Computed values

r2SCAN ΔSCF on r2SCAN+rVV10 geometries predicts that a Si atom (bonded to 3 H and N; one of 3 alike) of intact adsorbed trisilylamine on dried amorphous SiO2, with strained, exposed Si and 1.4 free OH per nm² (coverage 0.69 per nm²) (remark: its lab check passed, but had no case like this; one small patch, and a learned potential made the glass; the surface is metastable, as it has a lower form; at best metastable, as a reacted form is lower) has a binding energy E$_b$ of the silicon 2p3/2 level with respect to the vacuum level of the surface without adsorbates (calibrated to one measured line) of 107.79 eV, a silicon 2p3/2 core-electron binding energy shift (ΔCEBE) from the same level in the substrate of -1.02 eV, a Si 2p3/2 CLS in the initial-state approximation, relative to the substrate peak of -0.70 eV and a final-state term of ΔE$_B$(Si 2p3/2) relative to the substrate peak of -0.32 eV.
rev-vdW-DF2 gives Y (single atom) / free-standing pristine 1L 1H-NbS$_2$ (adsorption site, 48-atom periodic sheet) a φ on the metal-atom side of 4.67 eV.
ωB97X-D3(BJ) predicts that gaseous ZrF4(C2H4)⁻ (doublet, anion of: (ethylene)tetrafluorozirconium) has a Hirshfeld charge of the zirconium atom of 0.66 e, a minimum Hirshfeld charge on a single F atom of -0.35 e, a most positive fluorine Hirshfeld atomic charge of -0.34 e, a net Hirshfeld charge on the ethylene ligand of -0.28 e, a Hirshfeld N$_α$ − N$_β$ for the Zr atom of 0.24 and a min. Hirshfeld spin on one F atom of 0.01.
scalar-relativistic r2SCAN gives an isolated Si⁰–Sb⁰ atom pair (screened-to-unscreened ratio of the internuclear potential, for the lowest state found) (remark: not checked against measurements) a V(r)/[Z₁Z₂e²/(4πε₀r)] at a separation of 0.25 Å of 0.186, a V(r)/[Z₁Z₂e²/(4πε₀r)] at a separation of 0.3 Å of 0.149, a V(r)/[Z₁Z₂e²/(4πε₀r)] at a separation of 0.35 Å of 0.121, a V(r)/[Z₁Z₂e²/(4πε₀r)] at a separation of 0.45 Å of 0.0789, a V(r)/[Z₁Z₂e²/(4πε₀r)] at a separation of 0.5 Å of 0.0649 and a V(r)/[Z₁Z₂e²/(4πε₀r)] at a separation of 0.6 Å of 0.0460.
r2SCAN+rVV10 predicts that a CuInP2S6-type monolayer of CuInP2Se6 (in a form with no polar shift, on the polar form's lattice) (remark: not checked against measurements) has a ΔE relative to the polar state of 115.21 meV per 10-atom cell.
DFT (PBEsol) predicts that one Si atom replacing Zr in the TiN(111)/o-Hf$_{0.5}$Zr$_{0.5}$O$_2$/TiN(111) structure with 5.6 added O per nm² (6-fold O-coordinated site in o-Hf$_{0.5}$Zr$_{0.5}$O$_2$, 3.2 Å from the outer electrode plane at interface 2, 6.3×10¹³ cm⁻²) (remark: one site in one model; not checked against measurements) has a ΔE$_f$ at E$_F$ = E$_F$(electrode), w.r.t. Si and hcp-Zr of 2.34 eV.
detailed balance with unit sticking on optB88-vdW//rev-vdW-DF2 predicts that Mo(110) with adsorbed AlHCl$_2$ (remark: the same calculation in rev-vdW-DF2 missed its lab check on binding energies; some starts fell apart, so it may be short-lived) has a log10(k$_d$/s⁻¹) for desorption at 200 °C of -9.7, a log10(k$_d$/s⁻¹) for desorption at 300 °C of -5.1 and a log10(k$_d$/s⁻¹) for desorption at 400 °C of -2.0.
RPBE//rev-vdW-DF2 predicts that the dissociation of adsorbed CH$_3$CH$_2$CH$_3$ into adsorbed CH$_3$CH$_2$CH$_2$ and H on Co(0001) (remark: the reactant is unbound in this method, so this means little) has a forward activation barrier from the adsorbed reactant of 1.21 eV.
r2SCAN+rVV10 gives MoCl$_5$/a-HfO$_2$ with 6.7 surface OH groups per nm² (coverage 0.84 × 10¹⁴ cm⁻², molecular state) (remark: one small patch, and a learned potential made the glass; a bond of the surface opens) a net charge of the adsorbed species by Bader partitioning of -0.57 e, a change in vacuum level on adsorption of 0.88 eV and an absolute net spin population of the adsorbate from Hirshfeld analysis of 1.03 Bohr magnetons.
r2SCAN with semicore states predicts that an In atom (bonded to 5 O at 2.13 to 2.17 Å) in a-In$_2$O$_3$ (non-defective cell, melt-quench realization 4) (remark: such values missed their lab check, which had only other elements; a learned potential made the glass) has a ¹¹⁵In NMR quadrupolar coupling parameter C_Q of 282 MHz.
r2SCAN with semicore states gives an O atom (bonded to 2 In, 1 Ga and 1 Zn at 1.95 to 2.35 Å) in amorphous In-Ga-Zn oxide (In:Ga:Zn = 3:1:1) (defect-free, quenched sample 2) (remark: such values missed their lab check; a learned potential made the glass; the sign means little, as η is near 1) a ¹⁷O quadrupole coupling constant (C_Q) of -1.96 MHz.
r2SCAN+rVV10 gives a shorted capacitor of tetragonal (P4mm) BaTiO3 (001) between RuO2-ended SrRuO3(001) electrodes (17 cation planes thick, ending in BaO, cubic perovskite SrRuO3 strained to fit the film, abrupt single-domain model, with La in place of all the outermost cations at its top interface, polarized away from the top interface, reached by spontaneous reversal from the opposite polarity) (remark: not checked against measurements) an out-of-plane strain at the film center relative to bulk with the same in-plane lattice parameters of -0.2 % and a mean out-of-plane polar shift between the cation and anion sublattices in the bulk of 0.14 Å.
r2SCAN+rVV10 gives a surface Ru atom (bonded to 9 Ru, and to N of the adsorbate; 0.1 Å above the adsorbate-free surface's top heavy atom; one of 2 alike) beside the adsorbed product of the step Ti(NMe2)4 → Ti(NMe2)3* + NMe2* on clean Ru(0001) (0.99 nm⁻² coverage) (remark: the product may have lower forms) a minimum Ru–Ru bond length of 2.58 Å, a longest Ru-Ru bond distance of 2.81 Å and a length of the Ru-N bond to the adsorbed species of 2.21 Å.
HSE06//r2SCAN+rVV10 gives pristine GaAs(110) after adsorption of 2.2 HF/nm² (A = 1.35 nm² per surface cell) (remark: r2SCAN+rVV10 missed its lab check on level shifts) a vacuum-level shift ΔE$_{vac}$ from the unmodified surface, with the slab-interior potential as reference of 0.61 eV.
transition-state theory on r2SCAN+rVV10 gives the reaction Si-Si + H2O → Si-OH + H-Si of one molecule with one Si-Si bond in x = 1.5 composition of a-SiOₓ modeled by Si$_{44}$O$_{66}$ (for a typical Si–Si bond of 2.33 Å, with 3 O and 1 Si neighbors on the attacked atom and 1 O and 3 Si on the leaving atom, whose other bonds make angles of 104°, 108° and 114° with this bond) (remark: not checked against measurements; the glass is a bond-switching model; other bonds change too; may be several orders of magnitude too high; the highest of 2 saddles; no tunnelling or back reaction) a common logarithm of the rate constant in s⁻¹ at T = 25 °C, given a molecule neighboring the bond of -26.2 and a decadic logarithm of the rate in s⁻¹, normalised per bond, with the dissolved molecules in equilibrium with 1 bar of gas at 25 °C of -27.0.
transition-state theory on rev-vdW-DF2//r2SCAN+rVV10 predicts that the reaction Si2H5* + H* → SiH2* + SiH4(g) (elimination from an adsorbed fragment; the group's SiH3 leaves with the other site's H) at two neighbouring atoms of a step's edge (Si-Si2H5 and Si-H) on 2×1-reconstructed Si(001) with unrebonded SB steps, otherwise H-terminated (lateral cell area of 4.73 nm²) (remark: not checked against measurements) has a log10 of the rate constant in s⁻¹ at 400 °C of -5.4, a log10 of the rate constant in s⁻¹ at 600 °C of -1.1, a log10 of the rate constant in s⁻¹ at 800 °C of 1.6 and a log10 of the rate constant in s⁻¹ at 1000 °C of 3.4.